| compound | space group | method | result | lab value |
|---|---|---|---|---|
| ordered FeTe$_{0.5}$S$_{1.5}$ | Pm | r2SCAN meta-GGA | theoretical band gap 0.0 eV | - |
| CoAuO2 | P63/mmc | r²SCAN+U shifted to the HSE06 gap | refractive index at long wavelengths 3.27; electronic permittivity 10.7; refractive index at 589 nm 4.23; birefringence at long wavelengths 0.462; birefringence at 589 nm 1.129; onset of direct absorption at 1 per μm 2.32 eV | - |
| AgZr$_{2}$Mg$_{2}$ | I4/mmm | r2SCAN meta-GGA | volume 21 Å³ per atom | - |
| AlInZnS$_{4}$ | I$\bar{4}$ | r2SCAN meta-GGA | field gradient Vzz (S) -8.69 ×10²¹ V/m²; field gradient's asymmetry (S) 0.54; quadrupole coupling size (S) 14.6 MHz; highest NQR line (S) 7.64 MHz | - |
| La2AgAuGe2 | P-6m2 | r2SCAN meta-GGA | absorption of a small sphere in water (400 to 700 nm) 16 μm²/μm³; absorption of a small sphere in water (700 to 1350 nm) 4.3 μm²/μm³ | - |
| C$_{7}$H$_{13}$NO$_{2}$S$_{2}$ | P2$_{1}$ | r²SCAN+rVV10 shifted to the HSE06 gap | refractive index at long wavelengths 1.72; electronic permittivity 2.97; refractive index at 589 nm 1.74; birefringence at long wavelengths 0.079; birefringence at 589 nm 0.083; Abbe number 50 | - |
| Sc2HfNi3 | Cmmm | r2SCAN meta-GGA | states at the Fermi level per eV per atom of its element (Sc 3d) 0.61; states at the Fermi level per eV per atom of its element (Hf 5d) 0.67; states at the Fermi level per eV per atom of its element (Ni 3d) 0.50 | - |
| TbIrGe | Pnma | r2SCAN meta-GGA | bulk modulus 145 GPa | - |
| sodium hexabromoplatinate(IV) | R$\bar{3}$ | r²SCAN+rVV10 | hole mass (in the ab plane) 5.1 m_e; hole mass (along c) 5.9 m_e | - |
| Cu$_{3}$LuS$_{3}$ | R$\bar{3}$ | r2SCAN meta-GGA | energy above hull 8 meV/atom; cohesive energy 4.53 eV/atom; density 6.46 g/cm³ | Cu3LuS3 (trigonal, P-3): density = 6.4 g/cm³ (X-ray density) |
| Rb$_{2}$W$_{3}$O$_{12}$Te | P31c | r2SCAN meta-GGA | energy above hull 0.0 meV/atom; cohesive energy 5.60 eV/atom; density 6.11 g/cm³; formation energy with spin-orbit coupling -2.159 eV/atom | - |
| Al$_{2}$Sr$_{5}$As$_{6}$ | Pbam | r²SCAN+rVV10 | bulk modulus 50 GPa | - |
| VTi$_{3}$Mg$_{2}$S$_{8}$ | Cm | r2SCAN meta-GGA | site moments (V) 2.14 μB | - |
| C13H12BrF3O2 | P21 | r²SCAN+rVV10 | volume 10 Å³ per atom | - |
| ordered Ta$_{0.75}$Nb$_{0.25}$Zn$_{2}$ | P3m1 | r2SCAN meta-GGA | interband ε2 (3 eV) 12; interband ε2 (5 eV) 8.4 | - |
| PuAgBaS$_{3}$ | Cmcm | r²SCAN+rVV10 | magnetisation 0.39 T | - |
| Zn$_{2}$MgLa$_{8}$ | C2/m | r2SCAN meta-GGA | field gradient Vzz (Mg) 0.52 ×10²¹ V/m²; field gradient's asymmetry (Mg) 0.39; quadrupole coupling size (Mg) 2.51 MHz; highest NQR line (Mg) 0.733 MHz; field gradient Vzz (Zn) -0.86 ×10²¹ V/m²; field gradient's asymmetry (Zn) 0.64 | - |
| Pt$_{6}$Ba$_{2}$BP | R$\bar{3}$m | r2SCAN meta-GGA | plasma frequency 2.00 eV; rms Fermi velocity 2.81 ×10⁵ m/s; resistivity times mean free path 40.0 ×10⁻¹⁶ Ω m²; lowest plasma frequency 1.32 eV; highest plasma frequency 2.27 eV; resistivity times mean free path along best axis 32.1 ×10⁻¹⁶ Ω m² | - |
| AlNi$_{12}$B$_{5}$ | Immm | r2SCAN meta-GGA | mean Bader basin volume (Ni) 10.5 Å³; mean Bader basin volume (Al) 4.8 Å³; mean Bader basin volume (B) 6.8 Å³ | - |
| IrMnP | Pnma | r2SCAN meta-GGA | elastic constant (C11) 235 GPa; elastic constant (C12) 105 GPa; elastic constant (C13) 139 GPa; elastic constant (C22) 210 GPa; elastic constant (C23) 143 GPa; elastic constant (C33) 337 GPa | - |
| NiRhAl2 | P4/mmm | r2SCAN meta-GGA | permittivity at 633 nm (ε1) -2.8; permittivity at 633 nm (ε2) 8.5 | - |
| Zr4Co2Ga5 | P2/m | r2SCAN meta-GGA | mean Bader basin volume (Zr) 14.8 Å³; mean Bader basin volume (Co) 15.9 Å³; mean Bader basin volume (Ga) 19.7 Å³ | - |
| GaTeI | Pmn2$_{1}$ | r²SCAN+rVV10 | energy above hull 0.0 meV/atom; cohesive energy 2.82 eV/atom; density 5.15 g/cm³; formation energy with spin-orbit coupling -0.484 eV/atom | GaTeI (phase not stated): density = 4.75 g/cm³ |
| Ga$_{2}$PtNiTi$_{2}$ | P$\bar{6}$m2 | r2SCAN meta-GGA | mean Bader charge (Ti) 1.32 e; mean Bader charge (Ni) -0.80 e; mean Bader charge (Pt) -1.69 e; mean Bader charge (Ga) -0.08 e | - |